Calculated properties

tetragonal Ca2Pd3CuGe4 (P-4m2, no. 115) / r²SCAN / real part of the dielectric function at 633 nm -12 / imaginary part of the relative permittivity at 633 nm 9.7
CeNiSn (Pnma) / r²SCAN / real part of the dielectric function at 633 nm 3.2 / imaginary part of the relative permittivity at 633 nm 20
tetragonal BaCu2SnGe (P4/nmm, no. 129) / r²SCAN / real part of the dielectric function at 633 nm -4.8 / imaginary part of the relative permittivity at 633 nm 10
Ba2MgRh2 (Immm) / r²SCAN / real part of the dielectric function at 633 nm 0.18 / imaginary part of the relative permittivity at 633 nm 17
monoclinic Ca2ZnIn2 (C2/m, no. 12) / r²SCAN / real part of the dielectric function at 633 nm -7.2 / imaginary part of the relative permittivity at 633 nm 18
cubic WCrMnGa (F-43m, no. 216) / r²SCAN / real part of the dielectric function at 633 nm 25 / imaginary part of the relative permittivity at 633 nm 24
hexagonal Pr2Mn3Cu9As7 (P-6, no. 174) / r²SCAN / real part of the dielectric function at 633 nm 9.5 / imaginary part of the relative permittivity at 633 nm 24
orthorhombic ScGaSi (Cmcm, no. 63) / r²SCAN / real part of the dielectric function at 633 nm 0.72 / imaginary part of the relative permittivity at 633 nm 22